DFT results

When La$_3$Al$_5$CrO$_{14}$ in C2, no. 5 is calculated with PBE+U, the formation energy is -3.44 eV per atom.
When SrHfSb2S2 in P4mm is calculated with PBE, the formation energy is -0.98 eV per atom.
When RbLiNb2O6 in R3 is calculated with MACE-MPA-0 (machine-learned potential), the formation energy is -2.59 eV per atom.
When MoReCo$_2$P$_2$ in Pmn2$_1$, no. 31 is calculated with PBE, the formation energy is -0.50 eV per atom.
When CaGa$_2$Al$_2$ in Imm2, no. 44 is calculated with PBEsol+D3(BJ) (remark: doubtful: it includes the strain energy of another functional's geometry), the formation energy is -0.30 eV per atom.
Experiment gives SiO2 (phase not stated) a formation enthalpy of -217.7 kcal/mol, or -3.147 eV/atom (298 K, crystalline). When SiO$_2$ in I4/mmm, no. 139 is calculated with PBEsol, the formation energy is -2.86 eV per atom.
As measured, ZrN (Fm-3m) has a formation enthalpy of -87 kcal/mol, or -1.89 eV/atom (298 K). When ZrN in P6$_3$/mmc, no. 194 (P63/mmc symmetry prior to optimization) is calculated with SCAN (remark: doubtful: it includes the strain energy of another functional's geometry), the formation energy is -1.96 eV per atom.
We ran PBE on HfZr$_2$GeO$_8$ in P$\bar{4}$m2, no. 115 and found that its formation energy is -2.83 eV per atom.
When Sn2Ti2S7Se in P3m1 is calculated with PET-MAD-S 1.6 (machine-learned potential) (remark: doubtful: it includes the strain energy of another functional's geometry), the formation energy is -0.73 eV per atom.
We ran SCAN on InGaPSb in R3m, no. 160 (remark: doubtful: it includes the strain energy of another functional's geometry) and found that its formation energy is -0.12 eV per atom.
When YSc$_2$InN$_4$ in Cm, no. 8 is calculated with PET-MAD-S 1.6 (machine-learned potential), the formation energy is -1.56 eV per atom.
We ran AM05 on Li$_2$BiF$_5$ in I4/m, no. 87 and found that its formation energy is -2.63 eV per atom.